Relaxed structures from a DFT study of these cases:
- a Si vacancy with added H near the interface of pseudomorphic Si0.75Ge0.25 on Si(001)
- a Si vacancy near the interface of pseudomorphic Si0.75Ge0.25 on Si(001)

They can include metastable forms and reference structures, such as a clean host or a free molecule. Learned potentials proposed many of the starting structures, and made any amorphous part.

A periodic cell (Ge30HSi209, charge -2, net moment 1 μB), relaxed in r2SCAN:
240
Lattice="12.174 0 0 0 12.174 0 0 0 32.9198" pbc="T T T"
Si 7.913 0.583 0.701
Si 11.559 1.84 0.704
Si 3.034 3.016 0.722
Si 6.674 4.27 0.704
Ge 10.335 5.457 0.73
Si 1.822 6.67 0.719
Si 5.462 7.911 0.716
Ge 9.113 9.121 0.722
Ge 0.622 10.294 0.697
Si 4.264 11.551 0.722
Ge 0.006 0.006 2.098
Si 3.653 1.194 2.093
Ge 7.302 2.422 2.1
Si 10.955 3.61 2.124
Si 2.399 4.832 2.071
Si 6.095 6.091 2.068
Si 9.736 7.294 2.131
Si 1.219 8.464 2.118
Si 4.846 9.723 2.097
Si 8.469 10.959 2.106
Si 1.86 0.578 3.479
Si 5.462 1.769 3.481
Si 9.152 2.996 3.504
Si 0.595 4.252 3.47
Ge 4.239 5.475 3.454
Si 7.899 6.688 3.453
Si 11.567 7.878 3.486
Si 3.029 9.114 3.478
Si 6.662 10.33 3.474
Ge 10.308 11.543 3.517
Si 7.282 8.495 4.806
Si 2.46 10.942 4.848
Si 9.702 1.2 4.927
Ge 1.194 2.399 4.87
Ge 4.856 3.599 4.89
Ge 8.517 4.851 4.869
Si 12.163 6.058 4.858
Si 3.602 7.299 4.856
Si 10.976 9.687 4.857
Si 6.076 12.143 4.865
Si 1.803 6.662 6.229
Ge 5.469 7.857 6.227
Ge 9.123 9.067 6.213
Si 4.254 11.57 6.233
Si 7.869 0.581 6.268
Si 11.529 1.79 6.285
Si 3.011 3.008 6.285
Si 6.692 4.223 6.28
Si 10.372 5.443 6.258
Ge 0.628 10.329 6.266
Si 3.641 1.189 7.63
Si 7.286 2.4 7.636
Si 10.945 3.621 7.639
Si 2.393 4.841 7.602
Si 6.067 6.022 7.642
Si 9.709 7.235 7.611
Si 1.229 8.455 7.637
Ge 4.885 9.745 7.652
Ge 8.495 10.905 7.688
Si 12.162 12.17 7.672
Si 1.832 0.588 9.017
Si 5.461 1.801 8.995
Si 9.115 3.008 8.994
Si 0.592 4.241 9.004
Si 4.214 5.389 8.958
Si 7.903 6.646 8.972
Ge 11.529 7.901 9.005
Si 10.353 11.552 9.049
Ge 3.044 9.063 9.082
Si 6.689 10.227 9.126
Si 8.445 4.824 10.322
Si 9.708 1.206 10.379
Si 1.249 2.431 10.367
Si 4.861 3.622 10.357
Si 12.146 6.055 10.376
Si 10.915 9.736 10.429
Si 2.389 10.937 10.407
Ge 6.105 12.153 10.405
Ge 3.692 7.137 10.492
Ge 7.171 8.298 10.561
Ge 11.572 1.802 11.747
Si 6.557 4.58 11.68
Ge 10.261 5.513 11.723
Si 7.898 0.736 11.805
Si 3.052 3.027 11.753
Si 1.751 6.633 11.773
Si 9.066 9.167 11.78
Si 0.586 10.32 11.777
Ge 4.257 11.43 11.814
Si 5.489 7.081 12.128
Si 3.632 1.185 13.13
Si 7.241 2.678 13.063
Si 2.439 4.86 13.142
Si 9.72 7.373 13.144
Si 1.259 8.511 13.126
Si 8.491 11.025 13.143
Ge 10.939 3.681 13.168
Ge 4.95 9.417 13.158
Si 0.001 12.135 13.157
H 6.848 6.332 13.909
Si 4.321 5.729 14.273
Si 1.826 0.591 14.502
Ge 5.469 1.91 14.488
Si 9.055 3.126 14.509
Si 0.637 4.274 14.509
Ge 11.575 7.965 14.511
Si 6.702 10.36 14.526
Si 10.333 11.575 14.503
Si 3.031 9.128 14.554
Si 8.048 6.785 14.664
Si 4.887 3.868 15.751
Si 6.078 0.025 15.871
Ge 9.703 1.26 15.874
Ge 1.238 2.445 15.897
Ge 0.035 6.09 15.927
Si 3.639 7.307 15.886
Si 10.947 9.797 15.915
Si 2.432 10.97 15.883
Si 8.569 4.909 15.957
Si 7.34 8.602 15.954
Si 3.122 3.149 17.202
Si 6.681 4.323 17.229
Si 5.473 7.947 17.243
Si 4.257 11.602 17.239
Si 7.871 0.623 17.273
Si 11.555 1.858 17.286
Si 10.37 5.488 17.325
Si 1.87 6.73 17.308
Si 9.155 9.181 17.311
Si 0.611 10.387 17.262
Si 12.171 0.031 18.633
Si 3.675 1.286 18.577
Si 7.283 2.479 18.602
Si 2.453 4.892 18.641
Si 6.091 6.131 18.621
Si 1.22 8.561 18.634
Si 4.867 9.773 18.611
Si 10.969 3.666 18.668
Si 9.753 7.335 18.652
Si 8.523 11 18.655
Si 1.844 0.662 19.96
Si 5.479 1.857 19.983
Si 9.113 3.066 19.987
Si 0.629 4.28 20.008
Si 4.275 5.509 19.996
Si 7.914 6.725 19.996
Si 11.578 7.944 20.006
Si 3.05 9.169 19.988
Si 6.689 10.371 19.992
Si 10.353 11.601 20.008
Si 6.085 0.027 21.349
Si 2.442 11.002 21.337
Si 9.732 1.248 21.362
Si 1.227 2.454 21.362
Si 4.875 3.677 21.356
Si 8.52 4.893 21.354
Si 0.011 6.111 21.36
Si 3.655 7.336 21.352
Si 7.302 8.547 21.359
Si 10.957 9.767 21.363
Si 7.91 0.625 22.72
Si 11.567 1.85 22.718
Si 3.051 3.065 22.721
Si 6.699 4.278 22.721
Si 10.352 5.496 22.714
Si 1.835 6.72 22.721
Si 5.479 7.934 22.721
Si 9.13 9.151 22.721
Si 0.618 10.381 22.709
Si 4.262 11.592 22.714
Si 12.171 0.02 24.081
Si 3.653 1.236 24.084
Si 7.304 2.449 24.083
Si 10.958 3.671 24.083
Si 2.437 4.889 24.082
Si 6.086 6.103 24.082
Si 9.739 7.319 24.079
Si 1.22 8.548 24.076
Si 4.867 9.76 24.078
Si 8.518 10.973 24.085
Si 1.825 0.625 25.444
Si 5.479 1.837 25.447
Si 9.132 3.053 25.444
Si 0.611 4.277 25.445
Si 4.263 5.49 25.445
Si 7.915 6.705 25.444
Si 11.567 7.928 25.439
Si 3.044 9.147 25.442
Si 6.693 10.359 25.445
Si 10.348 11.578 25.445
Si 6.082 0.007 26.809
Si 9.738 1.227 26.811
Si 1.216 2.448 26.809
Si 4.867 3.66 26.808
Si 8.517 4.874 26.807
Si 12.171 6.1 26.806
Si 3.649 7.316 26.803
Si 7.303 8.528 26.805
Si 10.954 9.748 26.806
Si 2.431 10.97 26.806
Si 7.909 0.611 28.17
Si 11.565 1.834 28.173
Si 3.044 3.049 28.172
Si 6.692 4.261 28.172
Si 10.344 5.478 28.168
Si 1.826 6.703 28.168
Si 5.477 7.913 28.165
Si 9.128 9.134 28.17
Si 0.608 10.353 28.168
Si 4.256 11.571 28.172
Si 0 0.002 29.531
Si 3.648 1.221 29.538
Si 7.296 2.431 29.537
Si 10.952 3.654 29.541
Si 2.432 4.874 29.532
Si 6.074 6.083 29.532
Si 9.728 7.299 29.528
Si 1.215 8.524 29.532
Si 4.867 9.736 29.525
Si 8.517 10.959 29.534
Si 1.824 0.605 30.899
Si 5.473 1.821 30.908
Si 9.122 3.034 30.899
Si 0.612 4.259 30.898
Si 4.253 5.474 30.905
Si 7.898 6.69 30.891
Si 11.558 7.9 30.884
Si 3.049 9.12 30.894
Si 6.688 10.344 30.892
Si 10.347 11.568 30.891
Si 8.487 4.857 32.249
Si 7.267 8.507 32.249
Si 10.945 9.725 32.226
Si 2.466 10.952 32.247
Si 9.737 1.209 32.268
Si 1.214 2.429 32.263
Si 4.852 3.643 32.273
Si 0.009 6.086 32.256
Si 3.641 7.295 32.274
Si 6.083 12.161 32.267

A periodic cell (Ge30HSi209, charge -1), relaxed in r2SCAN:
240
Lattice="12.174 0 0 0 12.174 0 0 0 32.9198" pbc="T T T"
Si 7.927 0.577 0.708
Si 11.572 1.835 0.712
Si 3.046 3.013 0.726
Si 6.687 4.264 0.707
Ge 10.349 5.453 0.734
Si 1.835 6.666 0.719
Si 5.477 7.905 0.716
Ge 9.13 9.114 0.727
Ge 0.637 10.292 0.704
Si 4.279 11.545 0.725
Ge 0.027 0.004 2.111
Si 3.673 1.191 2.098
Ge 7.318 2.418 2.108
Si 10.973 3.607 2.132
Si 2.415 4.831 2.077
Si 6.113 6.086 2.071
Si 9.758 7.287 2.14
Si 1.237 8.458 2.122
Si 4.868 9.715 2.1
Si 8.49 10.952 2.112
Si 1.886 0.575 3.49
Si 5.481 1.761 3.491
Si 9.17 2.988 3.512
Si 0.614 4.251 3.481
Ge 4.259 5.466 3.459
Si 7.919 6.678 3.459
Si 11.593 7.867 3.498
Si 3.053 9.099 3.479
Si 6.684 10.317 3.479
Ge 10.332 11.527 3.528
Si 7.304 8.482 4.817
Si 2.484 10.926 4.847
Si 9.729 1.19 4.931
Ge 1.235 2.407 4.881
Ge 4.883 3.595 4.901
Ge 8.541 4.844 4.88
Si 0.018 6.053 4.884
Si 3.628 7.287 4.865
Si 11.003 9.67 4.876
Si 6.099 12.13 4.869
Ge 5.494 7.84 6.239
Ge 9.146 9.044 6.229
Si 4.279 11.539 6.234
Si 7.895 0.562 6.271
Si 11.567 1.78 6.275
Si 3.047 3.018 6.314
Si 6.717 4.216 6.295
Si 10.391 5.438 6.277
Si 1.842 6.647 6.254
Ge 0.668 10.306 6.278
Si 3.66 1.16 7.617
Si 7.315 2.384 7.634
Si 10.995 3.608 7.631
Si 2.458 4.854 7.662
Si 6.095 6.014 7.669
Si 9.722 7.22 7.651
Si 1.28 8.44 7.666
Ge 4.902 9.718 7.669
Ge 8.518 10.886 7.696
Si 0.025 12.16 7.659
Si 1.858 0.576 9.017
Si 5.482 1.749 8.97
Si 9.168 2.974 8.971
Si 0.628 4.239 9.017
Si 7.903 6.641 9.029
Ge 11.566 7.891 9.012
Si 10.393 11.539 9.027
Si 4.281 5.426 9.051
Ge 3.102 9.013 9.142
Si 6.712 10.185 9.134
Si 4.854 3.543 10.332
Si 8.544 4.791 10.299
Si 9.75 1.177 10.367
Si 1.271 2.42 10.37
Si 0.025 6.058 10.391
Si 10.971 9.744 10.415
Si 2.414 10.923 10.402
Ge 6.13 12.112 10.394
Ge 7.208 8.311 10.638
Ge 3.86 7.163 10.677
Si 6.741 4.085 11.591
Ge 11.593 1.792 11.747
Ge 10.31 5.517 11.74
Si 7.966 0.585 11.778
Si 3.058 3.023 11.773
Si 1.804 6.651 11.789
Si 9.15 9.153 11.762
Si 0.617 10.328 11.781
Ge 4.261 11.467 11.803
H 6.347 5.265 12.418
Si 5.655 7.378 12.576
Si 3.63 1.188 13.145
Si 7.333 2.408 13.101
Si 9.695 7.366 13.144
Si 1.249 8.516 13.133
Ge 10.949 3.667 13.163
Si 2.439 4.864 13.154
Si 8.532 10.951 13.155
Si 0.01 12.134 13.162
Ge 4.917 9.595 13.282
Si 4.304 5.756 14.284
Si 7.696 6.906 14.28
Si 1.817 0.604 14.515
Ge 5.46 1.908 14.503
Si 9.059 3.134 14.504
Si 0.63 4.279 14.512
Ge 11.549 7.973 14.505
Si 10.339 11.592 14.511
Si 2.982 9.162 14.596
Si 6.72 10.442 14.585
Si 4.873 3.887 15.74
Si 8.38 5.043 15.722
Si 6.07 0.074 15.922
Ge 9.699 1.282 15.886
Ge 1.219 2.457 15.902
Ge 12.171 6.101 15.912
Si 3.61 7.331 15.894
Si 7.31 8.589 15.886
Si 10.933 9.806 15.916
Si 2.4 10.998 15.917
Si 3.104 3.162 17.19
Si 6.666 4.359 17.188
Si 10.231 5.532 17.182
Si 5.46 7.971 17.226
Si 7.871 0.66 17.295
Si 11.539 1.877 17.292
Si 1.83 6.741 17.301
Si 9.115 9.18 17.27
Si 0.579 10.406 17.279
Si 4.24 11.615 17.258
Si 12.147 0.052 18.643
Si 3.659 1.308 18.578
Si 7.275 2.527 18.589
Si 10.892 3.726 18.588
Si 2.43 4.908 18.628
Si 6.067 6.15 18.599
Si 9.718 7.342 18.61
Si 1.199 8.573 18.634
Si 4.853 9.783 18.613
Si 8.501 11.002 18.635
Si 1.826 0.681 19.958
Si 5.469 1.887 19.969
Si 9.097 3.097 19.975
Si 0.572 4.31 19.954
Si 4.256 5.525 19.982
Si 7.891 6.74 19.976
Si 11.544 7.946 19.981
Si 3.031 9.179 19.985
Si 6.674 10.386 19.988
Si 10.325 11.607 20
Si 6.073 0.051 21.336
Si 9.712 1.266 21.344
Si 1.188 2.486 21.33
Si 4.857 3.698 21.347
Si 8.502 4.916 21.346
Si 12.163 6.124 21.343
Si 3.641 7.347 21.346
Si 7.288 8.56 21.349
Si 10.937 9.771 21.348
Si 2.428 11.017 21.331
Si 7.896 0.643 22.71
Si 11.547 1.861 22.703
Si 3.022 3.085 22.698
Si 6.684 4.294 22.714
Si 10.337 5.51 22.706
Si 1.816 6.729 22.707
Si 5.467 7.945 22.713
Si 9.116 9.16 22.715
Si 0.601 10.387 22.696
Si 4.251 11.608 22.703
Si 12.159 0.031 24.067
Si 3.635 1.255 24.066
Si 7.292 2.464 24.077
Si 10.945 3.682 24.074
Si 2.423 4.902 24.073
Si 6.077 6.117 24.078
Si 9.73 7.331 24.075
Si 1.209 8.557 24.066
Si 4.859 9.775 24.069
Si 8.509 10.987 24.075
Si 1.814 0.632 25.432
Si 5.465 1.848 25.435
Si 9.123 3.061 25.439
Si 0.601 4.283 25.438
Si 4.253 5.498 25.438
Si 7.908 6.713 25.44
Si 11.56 7.937 25.435
Si 3.037 9.155 25.433
Si 6.686 10.369 25.438
Si 10.34 11.587 25.437
Si 6.076 0.018 26.801
Si 9.733 1.235 26.806
Si 1.211 2.454 26.803
Si 4.862 3.669 26.802
Si 8.514 4.882 26.805
Si 12.168 6.107 26.802
Si 3.645 7.324 26.797
Si 7.3 8.539 26.8
Si 10.951 9.757 26.802
Si 2.427 10.978 26.798
Si 7.905 0.616 28.166
Si 11.564 1.837 28.17
Si 3.042 3.052 28.168
Si 6.69 4.264 28.169
Si 10.344 5.482 28.166
Si 1.825 6.706 28.165
Si 5.476 7.918 28.16
Si 9.128 9.14 28.167
Si 0.608 10.357 28.164
Si 4.254 11.575 28.167
Si 0.004 0.006 29.53
Si 3.651 1.225 29.536
Si 7.299 2.435 29.536
Si 10.955 3.657 29.54
Si 2.435 4.877 29.53
Si 6.078 6.088 29.529
Si 9.732 7.305 29.527
Si 1.219 8.529 29.53
Si 4.871 9.74 29.523
Si 8.52 10.964 29.532
Si 1.83 0.604 30.9
Si 5.478 1.82 30.909
Si 9.128 3.033 30.9
Si 0.618 4.258 30.898
Si 4.259 5.473 30.904
Si 7.905 6.689 30.89
Si 11.565 7.902 30.885
Si 3.056 9.121 30.892
Si 6.694 10.343 30.893
Si 10.353 11.568 30.892
Si 10.958 9.727 32.231
Si 2.477 10.952 32.249
Si 9.748 1.209 32.273
Si 1.224 2.428 32.267
Si 4.861 3.643 32.275
Si 8.498 4.856 32.251
Si 0.019 6.086 32.257
Si 3.652 7.296 32.273
Si 7.281 8.506 32.251
Si 6.095 12.161 32.27

A periodic cell (Ge30HSi209, charge -1), relaxed in r2SCAN:
240
Lattice="12.174 0 0 0 12.174 0 0 0 32.9198" pbc="T T T"
Si 7.931 0.588 0.703
Si 11.578 1.846 0.703
Si 3.054 3.021 0.72
Si 6.693 4.275 0.704
Ge 10.354 5.464 0.729
Si 1.841 6.677 0.716
Si 5.481 7.917 0.716
Ge 9.132 9.127 0.724
Ge 0.64 10.303 0.699
Si 4.283 11.556 0.724
Ge 0.034 0.018 2.1
Si 3.679 1.203 2.094
Ge 7.326 2.43 2.102
Si 10.983 3.62 2.122
Si 2.428 4.842 2.067
Si 6.122 6.099 2.068
Si 9.765 7.302 2.131
Si 1.247 8.473 2.116
Si 4.874 9.73 2.099
Si 8.497 10.968 2.108
Si 1.888 0.592 3.484
Si 5.488 1.778 3.483
Si 9.181 3.006 3.501
Si 0.628 4.263 3.465
Ge 4.268 5.484 3.453
Si 7.929 6.696 3.452
Si 11.6 7.888 3.486
Si 3.058 9.123 3.478
Si 6.691 10.338 3.476
Ge 10.339 11.554 3.519
Si 7.32 8.504 4.808
Si 2.492 10.955 4.849
Si 9.74 1.217 4.926
Ge 1.234 2.422 4.874
Ge 4.891 3.612 4.892
Ge 8.554 4.862 4.869
Si 0.035 6.069 4.855
Si 3.639 7.309 4.856
Si 11.02 9.699 4.858
Si 6.109 12.154 4.867
Si 10.421 5.449 6.247
Si 1.846 6.673 6.234
Ge 5.508 7.868 6.226
Ge 9.169 9.076 6.21
Si 4.287 11.58 6.235
Si 7.905 0.6 6.263
Si 11.569 1.81 6.282
Si 3.05 3.033 6.297
Si 6.729 4.235 6.279
Ge 0.672 10.337 6.275
Si 3.675 1.203 7.63
Si 7.32 2.415 7.638
Si 10.986 3.638 7.643
Si 2.446 4.869 7.625
Si 6.109 6.036 7.643
Si 9.783 7.245 7.599
Ge 4.911 9.751 7.65
Si 0.032 0.017 7.664
Si 1.295 8.466 7.651
Ge 8.548 10.926 7.672
Si 7.975 6.65 8.938
Si 1.871 0.595 9.018
Si 5.492 1.813 8.996
Si 9.149 3.029 8.994
Si 0.637 4.257 9.011
Si 4.27 5.426 8.991
Ge 11.596 7.909 9.013
Si 10.398 11.581 9.038
Ge 3.114 9.04 9.122
Si 6.726 10.274 9.088
Si 8.497 4.852 10.325
Si 9.733 1.224 10.377
Si 1.277 2.437 10.368
Si 4.896 3.629 10.36
Si 0.067 6.074 10.4
Si 11.006 9.777 10.405
Si 2.443 10.942 10.401
Ge 6.133 12.166 10.403
Ge 7.365 8.391 10.463
Ge 3.904 7.166 10.599
Ge 11.593 1.815 11.749
Si 6.589 4.6 11.674
Ge 10.317 5.558 11.723
Si 7.913 0.755 11.8
Si 3.083 3.01 11.757
Si 1.877 6.653 11.795
Si 9.185 9.23 11.76
Si 0.649 10.338 11.777
Ge 4.294 11.431 11.814
Si 5.988 7.248 12.12
Si 3.637 1.167 13.14
Si 7.229 2.687 13.06
Si 9.694 7.407 13.134
Si 1.274 8.509 13.126
Si 8.506 11.047 13.138
Ge 10.913 3.688 13.162
Si 2.406 4.812 13.155
Ge 5.017 9.433 13.158
Si 0.013 12.141 13.156
H 5.303 5.781 13.873
Si 7.702 6.888 14.267
Si 1.829 0.573 14.513
Ge 5.463 1.887 14.498
Si 9.018 3.153 14.497
Si 0.596 4.254 14.521
Ge 11.562 7.971 14.496
Si 3.066 9.095 14.533
Si 6.719 10.394 14.544
Si 10.336 11.596 14.501
Si 4.091 5.43 14.661
Si 8.367 5.039 15.737
Si 6.071 0.026 15.887
Ge 9.67 1.28 15.867
Ge 1.197 2.416 15.908
Ge 12.153 6.089 15.917
Si 7.32 8.563 15.877
Si 10.932 9.8 15.905
Si 2.437 10.935 15.879
Si 4.804 3.649 15.975
Si 3.595 7.314 15.957
Si 6.669 4.321 17.231
Si 10.215 5.517 17.2
Si 5.478 7.941 17.241
Si 4.243 11.582 17.247
Si 7.858 0.626 17.279
Si 11.509 1.854 17.287
Si 3.013 3.04 17.331
Si 1.8 6.719 17.333
Si 9.118 9.158 17.268
Si 0.596 10.378 17.255
Si 12.143 0.021 18.629
Si 7.279 2.483 18.606
Si 10.883 3.703 18.597
Si 6.062 6.12 18.624
Si 9.714 7.329 18.623
Si 1.182 8.559 18.65
Si 4.855 9.757 18.614
Si 8.497 10.978 18.632
Si 3.629 1.208 18.651
Si 2.404 4.882 18.667
Si 1.793 0.62 20.001
Si 5.463 1.853 19.985
Si 9.097 3.063 19.99
Si 0.549 4.287 19.983
Si 4.245 5.5 20.001
Si 7.889 6.72 19.989
Si 11.534 7.93 20
Si 3.028 9.157 19.989
Si 6.673 10.365 19.991
Si 10.323 11.58 19.995
Si 6.074 0.024 21.349
Si 1.179 2.457 21.346
Si 9.718 1.237 21.352
Si 4.851 3.671 21.358
Si 8.499 4.891 21.353
Si 12.149 6.107 21.362
Si 3.633 7.328 21.356
Si 7.283 8.541 21.358
Si 10.928 9.755 21.361
Si 2.413 10.972 21.362
Si 7.898 0.621 22.718
Si 11.543 1.839 22.719
Si 3.016 3.063 22.708
Si 6.679 4.275 22.72
Si 10.326 5.492 22.721
Si 1.809 6.711 22.718
Si 5.46 7.929 22.72
Si 9.108 9.144 22.726
Si 0.588 10.356 22.721
Si 4.245 11.587 22.713
Si 12.158 0.012 24.081
Si 3.633 1.236 24.075
Si 7.292 2.447 24.081
Si 10.941 3.665 24.084
Si 2.42 4.884 24.079
Si 6.073 6.101 24.082
Si 9.723 7.316 24.085
Si 1.201 8.533 24.085
Si 4.856 9.758 24.078
Si 8.507 10.971 24.086
Si 1.813 0.62 25.442
Si 5.464 1.836 25.439
Si 9.119 3.049 25.446
Si 0.598 4.271 25.444
Si 4.249 5.486 25.442
Si 7.901 6.702 25.447
Si 11.552 7.919 25.448
Si 3.033 9.143 25.441
Si 6.682 10.357 25.446
Si 10.337 11.574 25.448
Si 6.076 0.01 26.806
Si 9.733 1.226 26.812
Si 1.211 2.445 26.808
Si 4.863 3.659 26.805
Si 8.512 4.873 26.81
Si 12.166 6.094 26.811
Si 3.645 7.314 26.802
Si 7.298 8.529 26.807
Si 10.95 9.747 26.81
Si 2.428 10.968 26.805
Si 7.905 0.611 28.169
Si 11.564 1.832 28.174
Si 3.043 3.048 28.17
Si 6.689 4.26 28.172
Si 10.341 5.476 28.172
Si 1.825 6.702 28.168
Si 5.475 7.913 28.165
Si 9.126 9.134 28.172
Si 0.607 10.352 28.169
Si 4.255 11.57 28.171
Si 0.006 0.004 29.532
Si 3.654 1.223 29.537
Si 7.301 2.433 29.537
Si 10.958 3.655 29.543
Si 2.439 4.875 29.531
Si 6.08 6.086 29.531
Si 9.734 7.302 29.53
Si 1.222 8.527 29.533
Si 4.873 9.738 29.525
Si 8.521 10.962 29.534
Si 1.833 0.607 30.899
Si 5.481 1.823 30.908
Si 9.129 3.036 30.9
Si 0.621 4.262 30.897
Si 4.261 5.476 30.904
Si 7.906 6.692 30.891
Si 11.567 7.904 30.885
Si 3.058 9.123 30.893
Si 6.695 10.346 30.893
Si 10.355 11.57 30.891
Si 8.504 4.862 32.249
Si 10.961 9.732 32.229
Si 2.482 10.958 32.248
Si 9.753 1.214 32.269
Si 1.231 2.434 32.263
Si 4.869 3.648 32.272
Si 0.026 6.092 32.255
Si 3.659 7.302 32.273
Si 7.284 8.512 32.251
Si 6.099 12.166 32.269
